| formula | space group | system | theory | remark | result |
|---|---|---|---|---|---|
| Sc₄TaNb₃O₁₆ | Pmm2 | - | DFT (r2SCAN) | - | atomic volume 11.9 A^3/atom |
| behierite (TaBO₄) | - | - | a learned potential, quasi-harmonic to first order, on a structure that the potential relaxed and DFT didn't | - | MLIP-predicted CLTE at T = 300 K, averaged over the three axes 2.7 ×10⁻⁶ K⁻¹; MLIP-predicted mean CLTE, 300 K to 1000 K 4.1 ×10⁻⁶ K⁻¹; mean Grüneisen constant at 300 K using a machine-learned force field 0.85; thermal pressure coefficient at 300 K from a machine-learning potential 2.35 MPa/K; linear thermal expansion coefficient along the a axis at 300 K from a machine-learning potential 2.7 ×10⁻⁶ K⁻¹; coefficient of thermal expansion in the b direction at 300 K calculated with a machine learning interatomic potential 2.7 ×10⁻⁶ K⁻¹ |
| CsNb₃O₈ | P2₁/m | temperature: 300 | Boltzmann equation in r2SCAN | - | orientationally averaged κ_lat at 300 K from r2SCAN 1.28 W/(m K); minimum over directions of the lattice thermal conductivity κ_l at 300 K from r2SCAN Boltzmann transport 0.55 W/(m K); ratio of κ_L in the most conductive direction to that in the least conductive at 300 K (Boltzmann transport, r²SCAN) 3.38; mean relative spectral width of the phonon modes at 300 K from Boltzmann transport theory at the r²SCAN level 3.21 %; off-diagonal share of the lattice thermal conductivity at 300 K from r2SCAN Boltzmann transport 21.03 % |
| Cs₃AsTe₃ (11-1) surface | C2/c | - | r2SCAN+rVV10 | - | E_surf 0.27 J m-2 |
| GaSi2P | I-42d | - | DFT (r2SCAN) | - | atomic volume 20.0 A^3/atom |
| Na2SnGeBr6 | R3 | - | DFT (r2SCAN) | - | clamped-ion permittivity ε_∞ computed with the r2SCAN functional 3.92 |
| SrCdSnGeO₆ | R3 | - | hybrid DFT (HSE06) | - | calculated direct band gap 3.67 eV; calculated band gap including spin-orbit coupling 3.61 eV; crystal density 6.27 g cm⁻³; energy relative to competing phases 101 meV atom⁻¹ |
| Ta₃NbC₄ | Pm-3m | spin-orbit: if heavy | the Boltzmann equation for a metal (on r2SCAN's electron-phonon coupling, with PBEsol's spin-orbit correction) | - | phonon-limited electrical resistivity at 300 K 21.29 uOhm cm; ρ_ph(300 K) along the best-conducting direction (r2SCAN, SOC-corrected where applicable) 21.29 uOhm cm; resistivity along the most resistive direction divided by that along the least resistive (r²SCAN, any spin-orbit correction included) 1.00; electron mean free path λ at 300 K (r2SCAN, with any SOC correction) 3.5 nm; Drude momentum relaxation time of electrons at 300 K in r2SCAN, with any spin-orbit coupling correction included 3.6 fs; r2SCAN resistivity of a square wire of width 8 nm at 300 K, including any spin-orbit correction 26.0 uOhm cm |
| NaSrBi | P-62m | - | DFT (r2SCAN) | - | bulk modulus 28 GPa |
| Ca₂SiO₃(CN₂) | P-62m | - | PBE0 | - | calculated direct band gap 5.82 eV; crystal density 2.59 g cm⁻³; energy relative to competing phases 24 meV atom⁻¹ |
| Ba₃PCl₃ | Pm-3m | - | r2SCAN+rVV10 | - | bulk modulus 33 GPa |
| LiBa₃CeMgCd₄As₇ | R3m | - | hybrid DFT (HSE06) | - | lattice thermal conductivity κ_a at 300 K (Boltzmann transport, HSE06 hybrid functional) 3.10 W/(m K); BTE-calculated LTC along the b axis at 300 K using HSE06 3.10 W/(m K); c-axis lattice thermal conductivity at 300 K from the Boltzmann transport equation with HSE06 1.71 W/(m K); thermal-conductivity-weighted median phonon mean free path at 300 K from HSE06 BTE calculations 34.4 nm; mean phonon thermal conductivity κ_ph at 300 K for isotopically pure material (Boltzmann transport, HSE06) 2.66 W/(m K); relative weight of the four-phonon channel in the scattering of phonons that carry heat, from HSE06-based Boltzmann transport at 300 K 5.6 % |
| K₂HfSi₃O₉·H₂O | P2₁2₁2₁ | - | hybrid DFT (HSE06) | - | calculated bandgap 6.81 eV |
| MoBO₃ | P6₃22 | - | r2SCAN+U | - | crystal density 4.99 g cm⁻³; energy relative to competing phases 64 meV atom⁻¹ |
| La₂NiTiO₆ | P-1 | - | DFT (r2SCAN) | - | shear modulus G 79 GPa; elastic modulus 204 GPa |
| Na2SnBi | P4/mmm | - | r2SCAN+rVV10 | - | polarised reflectance contrast ΔR at 1550 nm 33 points |
| ScZr₂B₂N₂ | R-3m | - | optB86b-vdW | - | calculated bandgap 0.00 eV |
| Cs₈Mg₃Zn₉Te₁₆ | P2 | - | DFT (r2SCAN) | - | ΔE_f -0.96 eV atom⁻¹ |
| Ba₃La(BO₃)₃ | R-3 | - | PBE0 | - | atomic volume 15.2 A^3/atom |
| RbNaAl₂(CN₂)₄ | P2₁2₁2 | - | hybrid DFT (HSE06) | - | calculated direct band gap 4.57 eV |
| SrO₂ | Immm | - | G0W0 with spin-orbit coupling | - | calculated bandgap 5.61 eV |
| Ba₆N₂Se₃ | R-3c | temperature: 600, bands: hse06, carriers: holes, doping: 19 | r2SCAN's bands fitted to HSE06's (with spin-orbit coupling) | - | band gap used in the calculation (HSE06 with spin-orbit coupling) 2.56 eV |
| ThVO₃ | Pnma | - | HSE06, on the structure from r2SCAN+U, of the electrons alone, at long wavelengths | - | refraction index 2.259; birefringence Δn 0.018 |
| NaGaGeSe₄ (110) surface | I-4 | - | r2SCAN+rVV10 | may be polar | E_surf 0.61 J m-2 |
| YbNiSi₂ | Cmcm | - | DFT (r2SCAN) | - | atomic volume 16.0 A^3/atom |
| (ClF₄)(BF₄) | Amm2 | - | r2SCAN+rVV10 | - | crystal density 2.78 g cm⁻³; energy relative to competing phases 10 meV atom⁻¹; atomization energy per atom 3.10 eV atom⁻¹ |
| Na2AuP | Cmcm | - | hybrid DFT (HSE06) | - | calculated bandgap 0.77 eV |
| Ti₅NbTe₂ (001) surface | P-4m2 | - | r2SCAN+rVV10 | - | E_vac − E_F 3.54 eV |
| InRhS₃ | I4₁/amd | - | DFT (r2SCAN) | - | ΔE_f -0.67 eV atom⁻¹ |
| Mo₆IrSi | Pm-3 | - | DFT-PBEsol | - | crystal density 11.20 g cm⁻³; energy relative to competing phases 26 meV atom⁻¹; DOS at the Fermi level 0.45 per eV per atom |
| Sr₃Nb₃Mo₄S₁₄F₃ | P1 | - | DFT (r2SCAN) | - | crystal density 4.39 g cm⁻³; energy relative to competing phases 26 meV atom⁻¹; atomization energy per atom 5.13 eV atom⁻¹ |
| Co₃RhO₆ | R3 | - | hybrid DFT (HSE06) | - | calculated direct band gap 2.83 eV; calculated band gap including spin-orbit coupling 2.82 eV |